Simulation summary

## the reaction HCN* → CH* + N* on Ni/Si-terminated NiSi(111)
RPBE//rev-vdW-DF2 results
E$_{TS}$ − E$_{IS}$, with the adsorbed reactant as initial state: 1.42 eV
E$_{TS}$ relative to the gas-phase reactant: 0.09 eV

## gas-phase dissociative ionization e⁻ + SbH2(OEt) → SbH2 + OEt⁺ (rearranged) + 2 e⁻
CCSD(T)//ωB97X-D3(BJ) results
remark: not checked against measurements
thermochemical onset at 0 K: 9.12 eV

## monoclinic Ga1 In1 O4 Zn1 (P2/m), $\mathrm{N_{O}}$-$\mathrm{Sn_{In}}$ pair, Ga and Zn ordered in rows, charge 0, on the O site with 1 Ga at 1.94 Å and 3 In at 2.21 to 2.23 Å and the In site with 6 O at 2.17 to 2.23 Å, atom: Ga with 4 O at 1.90 to 2.25 Å and 1 N at 1.92 Å, 1.9 Å from the defect
HSE06 ΔSCF on r²SCAN geometries results
remark: such values missed their lab check, which had only other elements
binding-energy shift of the Ga 2p photoemission peak from its position in the defect-free material: -0.32 eV

## bare Mo(110), reaction MoO2Cl2 → MoO2Cl* + Cl* at a full inhibitor layer of methanesulfonic acid (bound by MeSO3H → CH3SO3* + ½ H2; 5.9 per nm²), less one molecule per cell,, 1.54 nm² cell
r²SCAN+rVV10 results
remark: its electronic state is in doubt; the inhibitors move aside, over an unknown barrier; the reference layer relaxed to a lower form
shorter of the two Mo-Cl distances involved in the reaction at the transition state: 2.46 Å
longer of the two Mo-Cl distances involved in the reaction at the transition state: 3.32 Å

## pristine W(110), full inhibitor layer of pinacolborane (bound by HBpin → BC6H12O2* + ½ H2), in-plane cell area 1.48 nm², areal density of 2.7 molecules/nm²
r²SCAN+rVV10 results
remark: this form may be reached only by further steps
work function Φ: 2.51 eV

## orthorhombic Si2 Ti1 (Cmcm), $\mathrm{Cl_{Si}}$ center, Si 4c site with nearest-neighbor Si at 2.51 Å
r2SCAN meta-GGA results
relaxation volume in a 216-site supercell: 9.5 Å³
distance from the point-defect atom to the closest titanium atom: 2.57 Å
off-center displacement of the Cl defect atom: 0.13 Å
net atomic charge of the Cl defect atom from Bader analysis: -0.76 e

## SiO$_{2}$(101) (α-cristobalite, single SiOH: 4.9 nm⁻²), F atom (bonded to Ge) of intact adsorbed GeF4, surface concentration Γ = 0.61 nm⁻²
PBEsol ΔSCF on r²SCAN+rVV10 geometries results
remark: its lab check passed, but had no case like this; at best metastable, as a reacted form is lower
fluorine 1s ionisation energy referred to the adsorbate-free surface's vacuum level after calibration against a single measured line: 691.57 eV

## Co_3 on clean GaN(10-10), lowest-lying isomer found, unreacted with the support
rev-vdW-DF2 results
remark: the same calculation in r2SCAN+rVV10 missed its lab check; a much lower form may have been missed
E$_{b}$/n relative to isolated adatoms (positive = attractive): 1.05 eV
single-atom removal energy, referenced to an isolated adatom on the surface: 1.28 eV
formation energy per atom with respect to bulk metal: 1.56 eV
binding energy per atom relative to free atoms (positive = bound): 3.61 eV